Formula & Symmetry & Theory & Result \\
\hline
cubic perovskite RbMgF$_{3}$ & - & PBE & calculated lowest direct bandgap 7.12 eV \\
scheelite-type NaIO$_{4}$ & - & HSE06 & calculated band gap E$_{g}$ 3.91 eV \\
YBiS$_{3}$ & Pnma & HSE06 & calculated band gap E$_{g}$ 2.35 eV \\
Fe8Rh3Al & Pm & r2SCAN & atomic volume 12.6 A^3/atom \\
FeVAs₂ & Pmc2₁ & r2SCAN & maximum local magnetic moment 2.59 Bohr magnetons; μ$_{0M}$ 0.00 T; abs(P(E$_{F}$)) 0.0 %; E(lowest non-FM order) − E(FM) -38 meV per magnetic atom \\
LaPt$_{2}$Al$_{3}$ & P6/mmm & PBE & atomic volume 18.8 A^3/atom \\
Mg$_{4}$S$_{3}$Br$_{2}$ & P-3m1 & HSE06 & calculated lowest direct bandgap 4.92 eV \\
MnCuGa & Cmcm & r2SCAN & atomic volume 13.9 A^3/atom \\